Computed values

r²SCAN run on rutile HfO2 finished: formation energy = -3.79 eV/atom; vs experiment: HfO2 (phase not stated): formation enthalpy -1110 kJ/mol
PBEsol run on Ni3Al2Ge2 (No. 166) finished: formation energy = -0.41 eV/atom
r²SCAN run on VOsIrZn (R-3m) finished: formation energy = -0.35 eV/atom
r2SCAN+U run on Y5W4Mo2O26 (No. 2) finished: formation energy = -2.74 eV/atom
r²SCAN run on Zr4Ta2Pd16Ga7 (No. 123) finished: formation energy = -0.65 eV/atom
r2SCAN+U run on BeMnHfO4 (No. 62) finished: formation energy = -3.00 eV/atom
HSEsol run on 1:2 ordered perovskite Ba3ZnTa2O9 finished: formation energy = -3.02 eV/atom
r²SCAN run on Ca5Au2Sb (No. 140) finished: formation energy = -0.84 eV/atom